First-principles data

When BaY [Cmmm] is calculated with DFT-LDA, the calculated band-gap energy is 0.0 eV. When La4S2TeSeH4 [C2/m] (+1.6% biaxial strain in the (001) plane) is calculated with DFT (PBEsol) (remark: without LO-TO splitting), the ω_max(Γ) is 1077 cm-1. When Mg4TeO3 [P63mc] is calculated with DFT (PBEsol) (remark: doubtful: the cell and its end members may not have kept one structure), the enthalpy of mixing ΔH_mix from the P63mc end members MgTe and MgO is 211.0 meV atom⁻¹. When LiHfNO [P-6m2] is calculated with WC, the hole effective mass (harmonic mean over directions) is 1.200 m₀. When ZrTaRu2 [P4/mmm] is calculated with optB88-vdW, the calculated band-gap energy is 0.0 eV. We ran DFT (PBEsol) on BaSr5S2Se4 [C2/m] and found that its longitudinal sound speed in the polycrystalline material is 4.369 km s⁻¹, its polycrystalline shear wave velocity is 2.553 km s⁻¹ and its Debye temperature derived from elastic moduli is 272.7 K. We ran DFT (PBEsol) on PtAl6Ge2 [P-62m] and found that its formation enthalpy is -0.3 eV/atom. When SrCaTi2F10 [C2] is calculated with HSE06 hybrid DFT, the formation enthalpy is -3.9 eV/atom.